{"formula": "pyrrole adsorbed on bare θ-TaN(0001), ending in Ta", "case": "molecular adsorption, coverage 1.12 nm⁻²", "xc": "r²SCAN+rVV10", "remark": "the surface is metastable, as it has a lower form", "adsorption-induced deformation energy of the surface [eV]": 0.15, "distortion energy of the adsorbate, E_dist,ads [eV]": 4.70, "adsorbate-slab interaction energy, excluding deformation energies [eV]": -8.70, "ΔEc,nl on adsorption (nonlocal dispersion term) [eV]": -0.60}
{"formula": "TiCl4 adsorbed on Ge(100)-(2×1) with one SH and one H per dimer, all SH on the same side of the row", "case": "molecular adsorption, coverage 0.78 nm⁻²", "xc": "r²SCAN+rVV10", "adsorption-induced deformation energy of the surface [eV]": 0.20, "distortion energy of the adsorbate, E_dist,ads [eV]": 0.37, "adsorbate-slab interaction energy, excluding deformation energies [eV]": -1.06, "ΔEc,nl on adsorption (nonlocal dispersion term) [eV]": -0.44, "zero-point vibrational energy difference upon adsorption [eV]": 0.02, "highest harmonic wavenumber of the adsorbate [cm-1]": 474}
{"formula": "Ru(EtCp)2 adsorbed on amorphous InGaZnO4 with 6.9 OH per nm²", "case": "coverage 0.86 per nm², intact", "xc": "r²SCAN+rVV10", "remark": "one small patch, and a learned potential made the glass; the surface is metastable, as it has a lower form", "adsorption-induced deformation energy of the surface [eV]": 0.12, "distortion energy of the adsorbate, E_dist,ads [eV]": 0.07, "adsorbate-slab interaction energy, excluding deformation energies [eV]": -1.42, "ΔEc,nl on adsorption (nonlocal dispersion term) [eV]": -0.71}
{"formula": "MoO2Cl2 on clean monoclinic HfO2(-111)", "case": "molecular adsorption, coverage 0.76 nm⁻²", "xc": "r²SCAN+rVV10", "adsorption-induced deformation energy of the surface [eV]": 2.79, "distortion energy of the adsorbate, E_dist,ads [eV]": 3.01, "adsorbate-slab interaction energy, excluding deformation energies [eV]": -8.87, "ΔEc,nl on adsorption (nonlocal dispersion term) [eV]": -0.60, "zero-point vibrational energy difference upon adsorption [eV]": 0.05, "highest harmonic wavenumber of the adsorbate [cm-1]": 1026}
{"formula": "HfCl4 adsorbed on GaN(10-10), with one OH on each top Ga and one H on each top N", "case": "coverage 1.01 per nm², intact", "xc": "r²SCAN+rVV10", "adsorption-induced deformation energy of the surface [eV]": 0.74, "distortion energy of the adsorbate, E_dist,ads [eV]": 1.32, "adsorbate-slab interaction energy, excluding deformation energies [eV]": -4.61, "ΔEc,nl on adsorption (nonlocal dispersion term) [eV]": -0.53, "zero-point vibrational energy difference upon adsorption [eV]": 0.02, "highest harmonic wavenumber of the adsorbate [cm-1]": 359}
{"formula": "HNMe2 adsorbed on Si0.5Ge0.5(100)-(2×1), with one Cl on each dimer atom", "case": "molecular adsorption, coverage 0.82 nm⁻²", "xc": "r²SCAN+rVV10", "remark": "one random arrangement of the alloy; a bond of the surface opens", "adsorption-induced deformation energy of the surface [eV]": 1.80, "distortion energy of the adsorbate, E_dist,ads [eV]": 0.10, "adsorbate-slab interaction energy, excluding deformation energies [eV]": -2.49, "ΔEc,nl on adsorption (nonlocal dispersion term) [eV]": -0.41}
{"formula": "atomic Cl adsorbed on bare bixbyite Y2O3(111)", "case": "surface coverage 0.52 /nm²", "xc": "r²SCAN+rVV10", "remark": "the gap nearly closes, so it's sensitive to the cell and method", "adsorption-induced deformation energy of the surface [eV]": 1.37, "adsorbate-slab interaction energy, excluding deformation energies [eV]": -4.21, "ΔEc,nl on adsorption (nonlocal dispersion term) [eV]": -0.15, "zero-point vibrational energy difference upon adsorption [eV]": 0.03, "highest harmonic wavenumber of the adsorbate [cm-1]": 217}
{"formula": "aniline adsorbed on α-cristobalite SiO2(101) with 4.9 single silanols per nm²", "case": "molecular adsorption, coverage 0.61 nm⁻²", "xc": "r²SCAN+rVV10", "adsorption-induced deformation energy of the surface [eV]": 0.17, "distortion energy of the adsorbate, E_dist,ads [eV]": 0.02, "adsorbate-slab interaction energy, excluding deformation energies [eV]": -1.04, "ΔEc,nl on adsorption (nonlocal dispersion term) [eV]": -0.29}
{"formula": "CH2 on unpassivated NiAl(110)", "case": "molecular adsorption, coverage 1.08 nm⁻²", "xc": "r²SCAN+rVV10", "adsorption-induced deformation energy of the surface [eV]": 0.18, "distortion energy of the adsorbate, E_dist,ads [eV]": 0.48, "adsorbate-slab interaction energy, excluding deformation energies [eV]": -4.16, "ΔEc,nl on adsorption (nonlocal dispersion term) [eV]": -0.15, "zero-point vibrational energy difference upon adsorption [eV]": 0.15, "highest harmonic wavenumber of the adsorbate [cm-1]": 3095}
{"formula": "Mo(C6H6)2 on p(2×2)-O/Ru(0001), 0.25 ML O in hcp hollows", "case": "molecular adsorption, coverage 0.99 nm⁻²", "xc": "r²SCAN+rVV10", "remark": "at best metastable, as a reacted form is lower in r2SCAN+rVV10", "adsorption-induced deformation energy of the surface [eV]": 0.01, "distortion energy of the adsorbate, E_dist,ads [eV]": 0.03, "adsorbate-slab interaction energy, excluding deformation energies [eV]": -1.49, "ΔEc,nl on adsorption (nonlocal dispersion term) [eV]": -0.70}
{"formula": "SiH4 adsorbed on the clean, buckled-dimer Si(100)-p(2×2) surface", "case": "molecular adsorption, coverage 0.85 nm⁻²", "xc": "r²SCAN+rVV10", "remark": "at best metastable, as a reacted form is lower in r2SCAN+rVV10", "adsorption-induced deformation energy of the surface [eV]": 0.08, "distortion energy of the adsorbate, E_dist,ads [eV]": 0.11, "adsorbate-slab interaction energy, excluding deformation energies [eV]": -0.62, "ΔEc,nl on adsorption (nonlocal dispersion term) [eV]": -0.19, "zero-point vibrational energy difference upon adsorption [eV]": 0.03, "highest harmonic wavenumber of the adsorbate [cm-1]": 2289}
{"formula": "XeF2 on non-crystalline Al2O3 with 7.2 F per nm²", "case": "molecular adsorption, coverage 0.90 nm⁻²", "xc": "r²SCAN+rVV10", "remark": "one small patch, and a learned potential made the glass; the surface is metastable, as it has a lower form; at best metastable, as a reacted form is lower in r2SCAN+rVV10", "adsorption-induced deformation energy of the surface [eV]": 0.44, "distortion energy of the adsorbate, E_dist,ads [eV]": 0.25, "adsorbate-slab interaction energy, excluding deformation energies [eV]": -2.10, "ΔEc,nl on adsorption (nonlocal dispersion term) [eV]": -0.21, "zero-point vibrational energy difference upon adsorption [eV]": 0.03, "highest harmonic wavenumber of the adsorbate [cm-1]": 590}
{"formula": "GeH4 adsorbed on β-Si3N4(0001) with 6.0 F and 6.0 NH per nm²", "case": "coverage 0.67 per nm², intact", "xc": "r²SCAN+rVV10", "adsorption-induced deformation energy of the surface [eV]": 0.00, "distortion energy of the adsorbate, E_dist,ads [eV]": 0.00, "adsorbate-slab interaction energy, excluding deformation energies [eV]": -0.26, "ΔEc,nl on adsorption (nonlocal dispersion term) [eV]": -0.17, "zero-point vibrational energy difference upon adsorption [eV]": 0.04, "highest harmonic wavenumber of the adsorbate [cm-1]": 2180}
{"formula": "ZnMe2 adsorbed on bare C54-TiSi2(001)", "case": "molecular adsorption, coverage 0.64 nm⁻²", "xc": "r²SCAN+rVV10", "remark": "the thin slab distorts; the surface is metastable, as it has a lower form", "adsorption-induced deformation energy of the surface [eV]": 0.37, "distortion energy of the adsorbate, E_dist,ads [eV]": 0.86, "adsorbate-slab interaction energy, excluding deformation energies [eV]": -3.27, "ΔEc,nl on adsorption (nonlocal dispersion term) [eV]": -0.37}
{"formula": "TaCl5 on unpassivated TiN(100)", "case": "molecular adsorption, coverage 0.86 nm⁻²", "xc": "r²SCAN+rVV10", "adsorption-induced deformation energy of the surface [eV]": 1.01, "distortion energy of the adsorbate, E_dist,ads [eV]": 2.17, "adsorbate-slab interaction energy, excluding deformation energies [eV]": -7.81, "ΔEc,nl on adsorption (nonlocal dispersion term) [eV]": -0.77, "zero-point vibrational energy difference upon adsorption [eV]": 0.03, "highest harmonic wavenumber of the adsorbate [cm-1]": 347}
{"formula": "CF3COOH adsorbed on bare W(110)", "case": "coverage 0.88 per nm², intact", "xc": "r²SCAN+rVV10", "adsorption-induced deformation energy of the surface [eV]": 0.25, "distortion energy of the adsorbate, E_dist,ads [eV]": 3.74, "adsorbate-slab interaction energy, excluding deformation energies [eV]": -6.49, "ΔEc,nl on adsorption (nonlocal dispersion term) [eV]": -0.47}
{"formula": "adsorbed atomic S on clean monoclinic ZrO2(-111)", "case": "surface coverage 0.75 /nm²", "xc": "r²SCAN+rVV10", "adsorption-induced deformation energy of the surface [eV]": 0.65, "adsorbate-slab interaction energy, excluding deformation energies [eV]": -3.38, "ΔEc,nl on adsorption (nonlocal dispersion term) [eV]": -0.18, "zero-point vibrational energy difference upon adsorption [eV]": 0.05, "highest harmonic wavenumber of the adsorbate [cm-1]": 754}
{"formula": "Sn(NMe2)4 adsorbed on hydroxylated hexagonal La2O3(0001), with 10.0 OH per nm²", "case": "coverage 0.83 per nm², intact", "xc": "r²SCAN+rVV10", "remark": "one of several forms of this termination; the surface is metastable, as it has a lower form; a bond of the surface opens", "adsorption-induced deformation energy of the surface [eV]": 1.41, "distortion energy of the adsorbate, E_dist,ads [eV]": 1.71, "adsorbate-slab interaction energy, excluding deformation energies [eV]": -4.80, "ΔEc,nl on adsorption (nonlocal dispersion term) [eV]": -1.03}
{"formula": "H2O on 1 ML fcc-site H preadsorbed on Co(0001)", "case": "molecular adsorption, coverage 1.19 nm⁻²", "xc": "r²SCAN+rVV10", "adsorption-induced deformation energy of the surface [eV]": 0.01, "distortion energy of the adsorbate, E_dist,ads [eV]": 0.00, "adsorbate-slab interaction energy, excluding deformation energies [eV]": -0.17, "ΔEc,nl on adsorption (nonlocal dispersion term) [eV]": -0.09, "zero-point vibrational energy difference upon adsorption [eV]": 0.02, "highest harmonic wavenumber of the adsorbate [cm-1]": 3881}
{"formula": "H2O adsorbed on AlN(10-10), with one OH on each top Al and one H on each top N", "case": "coverage 1.08 per nm², intact", "xc": "r²SCAN+rVV10", "remark": "the surface is metastable, as it has a lower form", "adsorption-induced deformation energy of the surface [eV]": 0.16, "distortion energy of the adsorbate, E_dist,ads [eV]": 0.03, "adsorbate-slab interaction energy, excluding deformation energies [eV]": -0.79, "ΔEc,nl on adsorption (nonlocal dispersion term) [eV]": -0.10, "zero-point vibrational energy difference upon adsorption [eV]": 0.09, "highest harmonic wavenumber of the adsorbate [cm-1]": 3863}
{"formula": "H2S adsorbed on fluorinated bixbyite In2O3(111), with 10.1 F per nm²", "case": "coverage 0.56 per nm², intact", "xc": "r²SCAN+rVV10", "remark": "one of several forms of this termination; a bond of the surface opens", "adsorption-induced deformation energy of the surface [eV]": 0.53, "distortion energy of the adsorbate, E_dist,ads [eV]": 0.04, "adsorbate-slab interaction energy, excluding deformation energies [eV]": -1.73, "ΔEc,nl on adsorption (nonlocal dispersion term) [eV]": -0.21, "zero-point vibrational energy difference upon adsorption [eV]": 0.09, "highest harmonic wavenumber of the adsorbate [cm-1]": 2612}
{"formula": "AlCl3 adsorbed on diamond(111), with one H on each top C atom", "case": "coverage 1.14 per nm², intact", "xc": "r²SCAN+rVV10", "adsorption-induced deformation energy of the surface [eV]": 0.02, "distortion energy of the adsorbate, E_dist,ads [eV]": 0.07, "adsorbate-slab interaction energy, excluding deformation energies [eV]": -0.56, "ΔEc,nl on adsorption (nonlocal dispersion term) [eV]": -0.33, "zero-point vibrational energy difference upon adsorption [eV]": 0.01, "highest harmonic wavenumber of the adsorbate [cm-1]": 600}
{"formula": "SiH2Cl2 on hydroxylated wz-ZnO(10-10) (3.0 terminal OH, 3.0 bridging OH, 3.0 H2O per nm²)", "case": "molecular adsorption, coverage 0.75 nm⁻²", "xc": "r²SCAN+rVV10", "remark": "at best metastable, as a reacted form is lower in r2SCAN+rVV10", "adsorption-induced deformation energy of the surface [eV]": 1.50, "distortion energy of the adsorbate, E_dist,ads [eV]": 2.61, "adsorbate-slab interaction energy, excluding deformation energies [eV]": -5.21, "ΔEc,nl on adsorption (nonlocal dispersion term) [eV]": -0.37, "zero-point vibrational energy difference upon adsorption [eV]": 0.04, "highest harmonic wavenumber of the adsorbate [cm-1]": 2304}
{"formula": "atomic N adsorbed on clean Ti(0001)", "case": "surface coverage 0.84 /nm²", "xc": "r²SCAN+rVV10", "remark": "the slab's magnetism is unchecked; the slab's magnetism is probably much exaggerated", "adsorption-induced deformation energy of the surface [eV]": 0.16, "adsorbate-slab interaction energy, excluding deformation energies [eV]": -7.97, "ΔEc,nl on adsorption (nonlocal dispersion term) [eV]": -0.09, "zero-point vibrational energy difference upon adsorption [eV]": 0.09, "highest harmonic wavenumber of the adsorbate [cm-1]": 601}
{"formula": "H2O adsorbed on the hydroxylated (010) surface of β-Ga2O3 bearing 5.8 terminal OH/nm² and 5.8 bridging OH/nm²", "case": "molecular adsorption, coverage 0.73 nm⁻²", "xc": "r²SCAN+rVV10", "adsorption-induced deformation energy of the surface [eV]": 0.40, "distortion energy of the adsorbate, E_dist,ads [eV]": 0.02, "adsorbate-slab interaction energy, excluding deformation energies [eV]": -1.40, "ΔEc,nl on adsorption (nonlocal dispersion term) [eV]": -0.16, "zero-point vibrational energy difference upon adsorption [eV]": 0.14, "highest harmonic wavenumber of the adsorbate [cm-1]": 3543}
{"formula": "HNEt2 adsorbed on a free monolayer of MoS2", "case": "molecular adsorption, coverage 0.72 nm⁻²", "xc": "r²SCAN+rVV10", "adsorption-induced deformation energy of the surface [eV]": 0.00, "distortion energy of the adsorbate, E_dist,ads [eV]": 0.00, "adsorbate-slab interaction energy, excluding deformation energies [eV]": -0.45, "ΔEc,nl on adsorption (nonlocal dispersion term) [eV]": -0.32}